Simulation summary

| formula | symmetry | system | functional | ε_s (AMSET input) | effective energy of the polar optical phonons [meV] |
|---|---|---|---|---|---|
| Ga2Te5 | Cmc21 | temperature: 600, bands: hse06, carriers: holes, doping: 19 | phonons at Γ and the response to a field (r2SCAN+rVV10) | 37.8 | 17 |
| LaPbNaTe₃ | #44 | temperature: 600, bands: hse06, carriers: holes, doping: 19 | phonons at Γ and the response to a field (r2SCAN+rVV10) | 28.5 | 16 |
| HgTe₆ | #5 | temperature: 300, bands: hse06, carriers: holes, doping: 19 | phonons at Γ and the response to a field (r2SCAN+rVV10) | 43.1 | 11 |
| AgBa₂P | #225 | temperature: 600, bands: hse06, carriers: holes, doping: 19 | phonons at Γ and the response to a field (r2SCAN+rVV10) | 43.6 | 25 |
| Sn₂TeSe | #26 | temperature: 600, bands: hse06, carriers: electrons, doping: 19 | phonons at Γ and the response to a field (r2SCAN+rVV10) | 37.9 | 16 |
| ZnSb2 | P41212 | temperature: 600, carriers: electrons, doping: 19 | phonons at Γ and the response to a field (r2SCAN+rVV10) | 13.5 | 20 |
| orthorhombic perovskite HfBaS₃ | - | temperature: 600, bands: hse06, carriers: electrons, doping: 19 | phonons at Γ and the response to a field (r2SCAN+rVV10) | 44.4 | 34 |
| half-Heusler CoNbGe | - | temperature: 300, bands: hse06, carriers: holes, doping: 19 | phonons at Γ and the response to a field (r2SCAN) | 31.9 | 43 |
| HfCu₃NaSe₄ | #215 | temperature: 900, bands: hse06, carriers: electrons, doping: 19 | phonons at Γ and the response to a field (r2SCAN) | 7.1 | 21 |
| SnKSb | #186 | temperature: 600, bands: hse06, carriers: electrons, doping: 19 | phonons at Γ and the response to a field (r2SCAN+rVV10) | 11.9 | 17 |
| CdAsP | #33 | temperature: 300, bands: hse06, carriers: holes, doping: 19 | phonons at Γ and the response to a field (r2SCAN+rVV10) | 11.6 | 18 |
| SnZnTe₂ | #160 | temperature: 600, bands: hse06, carriers: holes, doping: 19 | phonons at Γ and the response to a field (r2SCAN+rVV10) | 18.6 | 14 |